[GGA-PBEsol] BeZnSeTe (P3m1): calculated band gap = 1.31 eV
[PET-OMat-S (machine-learned potential)] Hg₃Zn₅S₈ (P3m1) (remark: without LO-TO splitting): highest zone-center phonon = 320 cm⁻¹
[HSE] ZnHgSeTe (Cm): electron effective mass = 0.05 electron masses
[r²SCAN] LaYPS (R3m): formation energy = -2.18 eV per atom
[HSE] ScLa (P4/nmm) (remark: doubtful: it includes the strain energy of another functional's geometry): formation energy = 0.13 eV per atom
[SevenNet-l3i5 (machine-learned potential)] LuAlSi₂ (P3̄m1) (remark: without LO-TO splitting): highest zone-center phonon = 309 cm⁻¹
[GGA-PBEsol] BaLaS₂ (C2/m): density of states within about 0.4 eV of the Fermi level = 0.413 states/eV per atom, highest zone-centre vibration of the computed cell = 245.1 cm⁻¹
[PET-OMAD-S (machine-learned potential)] FeB2 (Pnma), at 5 GPa: mean lattice thermal conductivity at 300 K = 49.80 W/(m K), mean lattice thermal conductivity at 300 K with a single isotope of each element = 51.65 W/(m K)
[HSE] Ag₂HgSnS₄ (I4̄2m): volume = 24.9 Å³ per atom
[r²SCAN] MnAg₈ (I4/mmm) (remark: not the ground state): lowest optical phonon at the zone centre (negative if imaginary) = 86.06 cm⁻¹
[CHGNet 0.3.0 (machine-learned potential)] MgSc2Rh (P4mm), at 6 GPa (remark: without LO-TO splitting): highest zone-center phonon = 216 cm⁻¹
[BEEF-vdW] CuAu-type CuInS₂, +3% biaxial strain parallel to (100): lowest optical phonon at the zone centre (negative if imaginary) = 59.94 cm⁻¹
[HSE] NiSn (P6₃/mmc), at the lattice parameters of AuSn: calculated band gap = 0.00 eV
[HSE] GaPS₂TeSe (P1), at the lattice parameters of AlPS₂TeSe: calculated smallest direct gap = 2.548 eV
[GGA-PBEsol] IrAl₃ (Pm3̄n): density of states within about 0.2 eV of the Fermi level = 0.187 states/eV per atom
[GGA-PBEsol] Ga2AlN2P (P3m1), -1% biaxial strain in the (11-20) plane: volume = 13.6 Å³ per atom